Calculated properties

* the gas-phase reaction [Ti(CF3)4]2 → 2 Ti(CF3)4: ωB97M-V//PBE0-D3(BJ) (remark: not checked against measurements; the functionals disagree widely; a species has a lower, rearranged form) reaction free energy at 700 K and 1 bar 28 kJ/mol
* the gas-phase reaction V(SiH3)Cl3 → VCl3 + SiH3: ωB97M-V//PBE0-D3(BJ) (remark: not checked against measurements) reaction free energy at 700 K and 1 bar 19 kJ/mol
* gas-phase reaction LaCp2(nPr) → LaCp2 + nPr: ωB97M-V//PBE0-D3(BJ) (remark: not checked against measurements) reaction free energy at 700 K and 1 bar 129 kJ/mol
* gas-phase reaction Nb(SiH3)Cl4 → NbCl4 + SiH3: ωB97M-V//PBE0-D3(BJ) (remark: not checked against measurements) reaction free energy at 700 K and 1 bar 20 kJ/mol
* the gas-phase reaction Fe(CO)4(PF3) → Fe(CO)4 + PF3: ωB97M-V//PBE0-D3(BJ) (remark: this method missed its lab check; unsure, as CCSD(T) disagrees; a ground state's spin is unsure) reaction free energy at 700 K and 1 bar -1 kJ/mol